DFT results

Task: estimate the PET-MAD result for Ge4MoNi3(101) surface (space group Pm, no. 6).
Answer: ETS for H2 dissociation (relaxed and evaluated with an ML potential) -0.19 eV, MLIP molecular adsorption energy of H2 (MLIP-relaxed structures) -0.46 eV and machine-learned force field (MLFF) energy of side-by-side H2 dissociation products at MLFF-optimized geometries -0.52 eV

Q: What does PET-MAD give for Al4IrLaSi2(001) surface (space group P4/mmm, no. 123)?
A: The ETS for H2 dissociation (relaxed and evaluated with an ML potential) is 0.32 eV, the MLIP molecular adsorption energy of H2 (MLIP-relaxed structures) is -0.11 eV and the machine-learned force field (MLFF) energy of side-by-side H2 dissociation products at MLFF-optimized geometries is 0.05 eV.